First-principles data

PET-OMat-S (machine-learned potential) predicts that tetragonal Al2Co3Mo (P4/mmm, no. 123) has an elastic stiffness c44 of 156.2 GPa, a Poisson's ratio (Hill) of 0.254, a longitudinal sound speed in the polycrystalline material of 6.850 km/s, an isotropic aggregate V_S of 3.935 km/s and a Debye temperature from elastic wave velocities of 568.0 K.